Computed values

Pr5Fe2O12 (C2/m)
functional: r²SCAN+U
remark: 4f levels left out
total magnetic moment without the 4f contribution: 7 μB per formula unit
magnetisation excluding the 4f contribution: 0.30 T
percentage spin polarisation at EF without 4f moments: 100

Dy5Ga3 (I4/mcm, tetragonal)
functional: r2SCAN meta-GGA
total magnetic moment without the 4f contribution: 0.65 μB per formula unit
magnetisation excluding the 4f contribution: 0.037 T
percentage spin polarisation at EF without 4f moments: -10

Dy2Fe12P7 (Pm, monoclinic)
functional: r2SCAN meta-GGA
total magnetic moment without the 4f contribution: 0.28 μB per formula unit
magnetisation excluding the 4f contribution: 0.012 T
percentage spin polarisation at EF without 4f moments: 2

Tl3Ho3PaS8 (R-3m, rhombohedral)
functional: r²SCAN+rVV10
total magnetic moment without the 4f contribution: 0.00 μB per formula unit

Sm2Co15Ga2 (R-3m, rhombohedral)
functional: r2SCAN meta-GGA
total magnetic moment without the 4f contribution: 23.81 μB per formula unit
magnetisation excluding the 4f contribution: 1.12 T
percentage spin polarisation at EF without 4f moments: -51

Ba4HoPt3O12 (C2/m, monoclinic)
functional: r2SCAN meta-GGA
total magnetic moment without the 4f contribution: 0.95 μB per formula unit
magnetisation excluding the 4f contribution: 0.037 T
percentage spin polarisation at EF without 4f moments: -62

Sr2HoMoO6 (P21/c, monoclinic)
functional: r²SCAN+U
total magnetic moment without the 4f contribution: 1 μB per formula unit
magnetisation excluding the 4f contribution: 0.084 T

Nd4V5Si4O22 (P-1, triclinic)
functional: r²SCAN+U
total magnetic moment without the 4f contribution: 9 μB per formula unit
magnetisation excluding the 4f contribution: 0.26 T